Simulation summary

1. Rh4Pt4In in I4/mmm: r2SCAN ε″ (interband, 3 eV) 13, ε″ (interband, 5 eV) 4.9
2. Sc4PdAgGa2 in R-3m: r2SCAN ε″ (interband, 3 eV) 9.5, ε″ (interband, 5 eV) 10
3. Hf3TiAs2P2 in P3m1: r2SCAN ε″ (interband, 0.5 eV) 50, ε″ (interband, 0.75 eV) 42, ε″ (interband, 1 eV) 36, ε″ (interband, 1.25 eV) 29, ε″ (interband, 1.5 eV) 21, ε″ (interband, 2 eV) 18
4. La3Rh4As4 in Immm: r2SCAN ε″ (interband, 3 eV) 15, ε″ (interband, 5 eV) 9.3
5. Sc7Sn3N2 in I4/mmm: r2SCAN ε″ (interband, 0.5 eV) 42, ε″ (interband, 0.75 eV) 18, ε″ (interband, 1 eV) 20, ε″ (interband, 1.25 eV) 21, ε″ (interband, 1.5 eV) 15, ε″ (interband, 2 eV) 16
6. SrMg3Ag in P21/m: r2SCAN ε″ (interband, 3 eV) 5.0, ε″ (interband, 5 eV) 1.4
7. La2IrZn7 in P-4m2: r2SCAN ε″ (interband, 3 eV) 8.8, ε″ (interband, 5 eV) 7.1
8. CaRhSi2 in Cmcm: r2SCAN ε″ (interband, 3 eV) 9.0, ε″ (interband, 5 eV) 6.2
9. Ba2AgAu2 in C2/m: r2SCAN ε″ (interband, 3 eV) 4.6, ε″ (interband, 5 eV) 5.2
10. ErPt2Si in Pnma: r2SCAN ε″ (interband, 0.5 eV) 33, ε″ (interband, 0.75 eV) 27, ε″ (interband, 1 eV) 20, ε″ (interband, 1.25 eV) 22, ε″ (interband, 1.5 eV) 20, ε″ (interband, 2 eV) 21
11. YPd8Au2 in C2/m: r2SCAN ε″ (interband, 3 eV) 11, ε″ (interband, 5 eV) 5.9
12. Sr3Au2Ge2 in C2/m: r2SCAN ε″ (interband, 0.5 eV) 21, ε″ (interband, 0.75 eV) 22, ε″ (interband, 1 eV) 19, ε″ (interband, 1.25 eV) 14, ε″ (interband, 1.5 eV) 9.9, ε″ (interband, 2 eV) 12
13. Ca2AuIn8 in P4/mmm: r2SCAN ε″ (interband, 0.5 eV) 103, ε″ (interband, 0.75 eV) 90, ε″ (interband, 1 eV) 53, ε″ (interband, 1.25 eV) 45, ε″ (interband, 1.5 eV) 39, ε″ (interband, 2 eV) 18
14. CeNi4PdH7 in F-43m: r2SCAN ε″ (interband, 0.5 eV) 31, ε″ (interband, 0.75 eV) 42, ε″ (interband, 1 eV) 40, ε″ (interband, 1.25 eV) 35, ε″ (interband, 1.5 eV) 24, ε″ (interband, 2 eV) 15
15. MgIr4B3 in Pmmm: r2SCAN ε″ (interband, 0.5 eV) 35, ε″ (interband, 0.75 eV) 15, ε″ (interband, 1 eV) 14, ε″ (interband, 1.25 eV) 17, ε″ (interband, 1.5 eV) 15, ε″ (interband, 2 eV) 12
16. La4GeS3 in I4/mmm: r²SCAN+rVV10 ε″ (interband, 3 eV) 5.6, ε″ (interband, 5 eV) 4.5
17. La2Pt4AuSn3 in P-4m2: r2SCAN ε″ (interband, 3 eV) 10, ε″ (interband, 5 eV) 7.4
18. Nb8Ge in Fmmm: r2SCAN ε″ (interband, 3 eV) 17, ε″ (interband, 5 eV) 15
19. La2MgCu4Al3 in P-4m2: r2SCAN ε″ (interband, 3 eV) 7.5, ε″ (interband, 5 eV) 8.1
20. Rb2CdNpO6 in Fm-3m: r2SCAN ε″ (interband, 3 eV) 6.7, ε″ (interband, 5 eV) 7.3
21. YNiGaGe2 in Cmmm: r2SCAN ε″ (interband, 0.5 eV) 49, ε″ (interband, 0.75 eV) 35, ε″ (interband, 1 eV) 19, ε″ (interband, 1.25 eV) 12, ε″ (interband, 1.5 eV) 13, ε″ (interband, 2 eV) 20
22. La3P2S in Immm: r²SCAN+rVV10 ε″ (interband, 0.5 eV) 1.2, ε″ (interband, 0.75 eV) 0.35, ε″ (interband, 1 eV) 0.17, ε″ (interband, 1.25 eV) 0.12, ε″ (interband, 1.5 eV) 0.10, ε″ (interband, 2 eV) 3.6
23. LaYAgZn in F-43m: r2SCAN ε″ (interband, 0.5 eV) 83, ε″ (interband, 0.75 eV) 40, ε″ (interband, 1 eV) 28, ε″ (interband, 1.25 eV) 22, ε″ (interband, 1.5 eV) 18, ε″ (interband, 2 eV) 12
24. Ti3TaGe2C2 in P3m1: r2SCAN ε″ (interband, 0.5 eV) 38, ε″ (interband, 0.75 eV) 35, ε″ (interband, 1 eV) 32, ε″ (interband, 1.25 eV) 25, ε″ (interband, 1.5 eV) 20, ε″ (interband, 2 eV) 16